C interstitial defect in the vicinity of the nitrided SiO$_2$/4H-SiC{0001} polar-face interface, 5.9 Å into the 4H-SiC from interface 1, the Si face, (0001), of 4H-SiC against nitrided SiO2, bonded to 1 C + 2 Si at charge +2, bonded to 1 C + 3 Si at charge -2 by HSE06 (remark: one site in one model; this method missed its lab check; includes rebonding) -> vertical +1-to-0 level measured from the valence band maximum of 4H-SiC 2.18 eV, relaxation energy after the vertical transition from charge +1 to 0 0.55 eV, vertical 0-to-+1 level measured from the valence band maximum of 4H-SiC 1.13 eV, relaxation energy after the vertical transition from charge 0 to +1 0.51 eV, mass-weighted displacement ΔQ between charge states +1 and 0 5.3 amu^½ Å